Calculated properties

Task: estimate the harmonic transition-state theory on rev-vdW-DF2 result for Al(N(CH₃)₂)I(ad) dissociation to AlI(ad) + N(CH₃)₂(ad) over Al₃Ti(110) with Al termination (remark: this method missed its lab check on barriers).
Answer: log10 of the forward rate constant in s⁻¹ (200 °C) 3.0, log10 of the forward rate constant in s⁻¹ (300 °C) 4.8, log10 of the forward rate constant in s⁻¹ (400 °C) 6.1 and log10 of the backward rate constant in s⁻¹ (300 °C, per site at unit coverages) 8.6